First-principles data

| crystal | symmetry | system | theory | remark | substitution energy [eV] |
|---|---|---|---|---|---|
| InGaS2 | I4/mcm | Si substituting for Ga, 1 in 8 | PET-OMat-S (machine-learned potential) | - | 0.3 |
| Hf4Ti2Al3C3 | C2/c | Ge substituting for C (site 2 of 2), 1 in 6 | DFT-r2SCAN | - | 3.5 |
| orthorhombic Ag₃PdBa₄ | Pmm2 | indium-for-palladium substitution (InPd), 1 in 4 | DFT-PBEsol | - | 0.3 |
| orthorhombic Zn₆SeTe₅ | Pmm2 | lithium-for-zinc substitution (LiZn) (site 1 of 4), 1 in 12 | vdW-DF-cx | doubtful: it includes the strain energy of another functional's geometry | -0.4 |